InS, sheet by r2SCAN+rVV10 -> EA 4.36 eV
Sr2ZrSnO6 (space group P4/mmm) by DFT (PBE) -> formation energy from the elements -2.74 eV per atom
lead monoselenide (PbSe), 2D sheet, 2L, θ = 180°, Pb-over-hollow registry by DFT (LDA) (remark: doubtful) -> EA 5.62 eV
δ-hafnium(III) nitride by DFT (r2SCAN) -> incompressibility 284 GPa; vs lab value: bulk modulus 306 GPa (rock salt)
BiSbSTe2, 2D sheet by PBE+D3 -> EA 4.28 eV
germanium(II) selenide (GeSe), 2D sheet, bilayer, 180° twist, Ge on top of Ge by DFT (r2SCAN) (remark: doubtful) -> ionisation energy 5.73 eV
ordered Cd0.5Zn0.5Se0.5S0.5 (space group Pmm2, No. 25), 1/1 superlattice by DFT (PBEsol) -> average electron effective mass 0.11 m0
BiSbTe3, sheet by HSEsol -> calculated Eg 1.18 eV